First-principles data

r2SCAN on HSE06 geometries predicts that a $\mathrm{Si_{N}}$ center in β-silicon nitride (space group P6$_3$/m) (charge 0, spin 1/2, on the N site with 3 Si at a mean 1.73 Å, about C3h symmetry, nucleus: N with 3 Si at 1.73 Å, 5.78 Å from the atom with the most spin, mean of 2 alike) (remark: this charge is never the stable one; in a test radical the isotropic part was over 25% off the all-electron value) has a ¹⁴N Fermi contact hyperfine constant of 0.74 MHz and a ¹⁴N anisotropic hyperfine constant b (A∥ = a + 2b) of 0.26 MHz.